First-principles data

BaCdTiSe₄ in P2₁/m, +2% biaxial strain in the (100) plane by EV93 => directionally averaged hole effective mass (harmonic mean) 1.310 mₑ
Na₃NbO₈ in I4̄2m by vdW-DF3-opt2 (remark: doubtful) => directionally averaged hole effective mass (harmonic mean) 4.913 mₑ
NaAu3HfTe4 in P-43m by DFT (PBEsol) => directionally averaged hole effective mass (harmonic mean) 0.295 mₑ
BeZn₃S₄ in P4̄3m by GLLB-SC => directionally averaged hole effective mass (harmonic mean) 0.505 mₑ
W₄Se₅O₃ in Cm by rev-vdW-DF2 => directionally averaged hole effective mass (harmonic mean) 0.790 mₑ
Al₅BN₅P in Cm by r2SCAN meta-GGA (remark: doubtful) => directionally averaged hole effective mass (harmonic mean) 0.361 mₑ
AgCuAl₂S₄ in I4̄2m by SOGGA => directionally averaged hole effective mass (harmonic mean) 0.530 mₑ
RbMgBiCl₆ in P312 by PBEsol+D3(BJ) (remark: doubtful: it relaxed to a cell whose proportions differ from the given one's by over 8%) => directionally averaged hole effective mass (harmonic mean) 2.815 mₑ
SrBa₂As₂ in P3̄m1 by DFT (PBEsol) (remark: doubtful: the gap is so narrow that the bands may be inverted) => directionally averaged hole effective mass (harmonic mean) 0.275 mₑ
rock-salt calcium sulfide in Fm3̄m by SCAN => directionally averaged hole effective mass (harmonic mean) 0.529 mₑ
Sr4PBiSe in I4mm by r2SCAN meta-GGA => directionally averaged hole effective mass (harmonic mean) 0.479 mₑ
SiC (silicon carbide) in P3m1, +2% uniaxial strain along [1-100] by GFN1-xTB (tight binding) => directionally averaged hole effective mass (harmonic mean) 0.966 mₑ, E_strained − E_unstrained 4.874 meV atom⁻¹, uniaxial normal stress (compression negative) 6.908 GPa [measured: unstrained SiC (6H, P63mc): hole mass = 1 m_e (single overall value)]